Calculated properties

compound, symmetry, system, method, remark, result
bare (-111)-oriented monoclinic ZrO2 surface, -, "ordered monolayer of C6H6O (R-OH → RO* + H*, R = phenyl, H* on a surface anion), 2.25 molecules/nm², 1 per cell", optB88-vdW on rev-vdW-DF2 geometries, this kind of calculation missed its lab check; such changes were mostly too negative, "work function shift relative to the uncoated surface, from the vacuum potential step in the absence of band bending -0.53 eV"
a parallel bilayer of MgBr2 in AbC BcA stacking, -, "sites lettered from the bottom, anions in capitals", rev-vdW-DF2, not checked against measurements; sensitive to the choice of valence shells, total energy referenced to the AbC AbC stacking order 2.45 meV per unit cell; spacing of the atomic planes bounding the van der Waals gap 3.275 Å
sulfur grain boundary diffusion in fcc copper at the Σ9 (114)[1-10] symmetric tilt GB, -, -, r2SCAN meta-GGA, this method missed its lab check, energy change on segregation from the lowest-energy site in bulk Cu (negative if energetically favourable) -0.51 eV
nickel disilicide, Fm-3m, "H_i, at 1 bar H2, assuming no compound formation", PBEsol on rescaled r²SCAN geometries, not checked against measurements, log10 of the hydrogen solubility (atoms per host atom) at 100 °C -20.5; log10 of the hydrogen solubility (atoms per host atom) at 400 °C -13.0; log10 of the hydrogen solubility (atoms per host atom) at 800 °C -9.2
the reaction Al(CH3)3* → Al(CH3)2* + CH3* on Al-terminated θ-CuAl2(001) precovered with 3.8 (Cp) per nm², -, 1.83 nm² cell, harmonic transition-state theory on r²SCAN+rVV10//rev-vdW-DF2, "the same calculation in rev-vdW-DF2 missed its lab check on clean surfaces' barriers; the surface itself rearranges; an adsorbed state may be short-lived; the barrier may be far too high, as the path may not begin at the reactant's lowest pose; the layer rearranges into a higher form than its reference, and a lower one may exist; the search may have missed a lower arrangement of the layer", "log10 of the site-normalized backward rate constant in s⁻¹ at unit coverages, 300 °C 10.0"
clean (10-10) surface of AlN, -, "Sn atom (in C4H12N2Sn; bonded to 2 N, and to N of the surface) of reacted Sn(NMe2)4 (split into C4H12N2Sn (on Al and N), C2H6N (on Al and N) and C2H6N (on Al)), areal coverage of 0.59 per square nanometer", r²SCAN on r²SCAN+rVV10 geometries, other products may be lower, "Sn Bader charge (ground state) 1.16 e; Bader atomic charge q(Sn) in the core-hole final state, hole charge counted 1.46 e; gain in QTAIM electron population of the adsorbate due to the core hole (exaggerates the charge transfer) 0.29"
gaseous CrCp(CO)2, -, name: dicarbonyl(cyclopentadienyl)chromium, ωB97M-V//ωB97X-D3(BJ), not checked against measurements, adiabatic IP 6.28 eV
wolfram, Im-3m, "ordered Ti-for-W substitution (1 per 16 W sites), charge-neutral W15Ti cell with Pm-3m symmetry, uniaxial tensile loading along [100], all other stress components relaxed to zero", r2SCAN meta-GGA, -, transverse strain perpendicular to the loading direction and to [010] at 1% tensile strain -0.3 %; transverse strain perpendicular to the loading direction and to [010] at 2.5% tensile strain -0.7 %; transverse strain perpendicular to the loading direction and to [010] at 5% tensile strain -1.3 %; transverse strain perpendicular to the loading direction and to [010] at 7.5% tensile strain -2.0 %; transverse strain perpendicular to the loading direction and to [010] at 10% tensile strain -2.7 %; transverse strain perpendicular to the loading direction and to [010] at 12.5% tensile strain -3.4 %
a-InZnO (In:Zn = 1:2), -, "O atom (bonded to 4 Zn; 3.60 Å from the defect) at interstitial H (charge +1; as a hydroxyl; nearest metals Zn at 2.4 Å, Zn at 2.4 Å, Zn at 2.5 Å, Zn at 2.6 Å and In at 2.8 Å)", HSE06 on r²SCAN geometries, such values missed their lab check; a learned potential made the glass, ¹⁷O quadrupolar coupling constant C_Q 2.19 MHz
"amorphous Si30B8O72 (borosilicate glass, 4 B : 15 Si)", -, "reaction B-O + HCl → B-Cl + H-O of one molecule with one B-O bond, unreacted molecule beside a typical bond of length 1.36 Å, where the B under attack has 3 O neighbors and the departing O has 1 B and 1 Si, at 143° to the bond", r²SCAN+rVV10, the glass is a bond-switching model, d(B–O) between the attacked and leaving atoms 1.36 Å; B···Cl separation of the attacked centre and the guest molecule's Cl 3.00 Å; distance d(Cl–H) between the molecule's Cl and the H being transferred 1.29 Å; O···H distance (leaving atom to transferred atom) 3.03 Å
the reaction Zr(N(CH3)2)3(Cp)* → Zr(cyclo[CCHCHCHCH])(N(CH3)2)3* + H* on Si-terminated ZrSi2(021) (axes c < a < b), -, -, harmonic transition-state theory on rev-vdW-DF2, this method missed its lab check on barriers, "log10 of the forward rate constant in s⁻¹ at 200 °C 6.6; log10 of the forward rate constant in s⁻¹ at 300 °C 7.4; log10 of the forward rate constant in s⁻¹ at 400 °C 7.9; log10 of the site-normalized backward rate constant in s⁻¹ at unit coverages, 300 °C -1.1; log10 of the fraction of gas-phase collisions with the surface that lead to reaction at 300 °C -2.1"
substitutional Al on the Hf site in amorphous Hf41Si11N48, -, mean value over the sites sampled, RPBE on r²SCAN geometries, not checked against measurements; a learned potential made the glass; some hops differ from the host atom's; only 2 sites gave a value; sites were chosen for an easy hop of the host's atom, binding energy to a neighboring Hf vacancy (positive = attractive) -0.10 eV; activation energy of the vacancy hop relative to that of Hf itself (difference in barriers minus vacancy binding) -1.04 eV
an α-In2Se3-type monolayer of AlInSe2Te (Se-Al-Te-In-Se from the bottom), -, "the polar form is the one with its fourfold metal below, in a form with sixfold metals and the middle anion centred (AbCaB), on the polar form's lattice", HSE06 on r²SCAN+rVV10 geometries, not checked against measurements; rough at this method's coarser settings, total-energy difference E − E(polar) 104.67 meV per 5-atom cell
o-Hf0.5Zr0.5O2(100)/a-SiO2 heterostructure, -, O atom (bonded to 2 Si at 1.59 Å with an angle of 145°; 4.7 Å from the defect's centre; 5.8 Å into the amorphous SiO2 from the other interface) at an O vacancy (charge 0; 3.0 Å into the amorphous SiO2 from the interface) in a stack, r²SCAN ΔSCF on HSE06 geometries, atoms' shifts narrowly missed their lab check; one small model of the interface; the alloy is an ordered stand-in, O 1s core-level shift relative to the same atom in the defect-free structure -0.06 eV
gas-phase reaction of SiH2Cl2 and Si(CH3)3(N(CH3)2) yielding SiHCl2N(CH3)2 and SiH(CH3)3, -, -, transition-state theory with Eckart tunneling on PBE0-D3(BJ)//ωB97X-D3(BJ), "not checked against measurements; part of the path wasn't followed, so the barrier may be higher", log₁₀ of the rate coefficient in cm³ molecule⁻¹ s⁻¹ at 100 °C in the high-pressure limit -28.5; log₁₀ of the rate coefficient in cm³ molecule⁻¹ s⁻¹ at 200 °C in the high-pressure limit -26.0; log₁₀ of the rate coefficient in cm³ molecule⁻¹ s⁻¹ at 300 °C in the high-pressure limit -24.3; log₁₀ of the rate coefficient in cm³ molecule⁻¹ s⁻¹ at 400 °C in the high-pressure limit -23.1
HfO2/SiO2 dielectric stack on the (001) surface of Si0.5Ge0.5 constrained in plane to the Si lattice constant, -, O atom (bonded to 1 Si at 1.61 Å and 1 Hf at 2.01 Å with an angle of 141°; 0.1 Å into the amorphous SiO2 from the SiO2/HfO2 interface nearest the channel's lower face) in a stack, PBEsol ΔSCF on HSE06 geometries, atoms' shifts narrowly missed their lab check; one small model of the interface; the alloy is an ordered stand-in, "O 1s BE shift (vs. mean line inside the a-SiO2 on top of the channel) -1.36 eV; initial-state component of the O 1s binding-energy shift, referenced to the average peak position inside the a-SiO2 on the channel's top surface -0.70 eV; total minus initial-state O 1s core-level shift, both relative to the mean line inside the amorphous SiO2 on the channel's upper face -0.66 eV"